DFT results

Within HSE06 ΔSCF on r²SCAN geometries, an In atom (with a share of the trapped electrons; neighbours O at 2.12, 2.17, 2.20 and 2.57 Å; nearest metal Ga at 2.95 Å; 1.68 Å from the defect) at an O vacancy (charge 0; the missing O was bonded to 1 In, 1 Ga and 1 Zn; nearest metals In at 1.7 Å, Ga at 1.7 Å, Zn at 2.4 Å, Ga at 3.0 Å and Zn at 3.7 Å) in amorphous InGaZnO4 of low density (4.75 g/cm³) (remark: not checked against measurements; a learned potential made the glass) is found to have a core-level In 3d binding-energy shift (relative to its element's mean in the defect-free film) of -0.14 eV.